With r2SCAN, we obtain for BaPdGa (Pbcm) a bulk resistivity times mean free path along the axis where the product is largest of 55.6 ×10⁻¹⁶ Ω m². With r2SCAN, we obtain for Sc₄GeAsS₂ (P2/m) an E_f of -1.7 eV per atom. Calculations on Fr2CuTaS4 (Fddd) with r²SCAN+rVV10 yield an average Bader charge of Fr of 0.84 e, an average Bader charge of Cu of 0.46 e, an average Bader charge of Ta of 2.00 e and an average Bader charge of S of -1.04 e. Calculations on LiIrPt₂ (Cmmm) with r2SCAN yield a shortest Ir–Ir distance of 2.70 Å, a shortest Li–Li distance of 2.70 Å and a shortest Pt–Pt distance of 2.70 Å.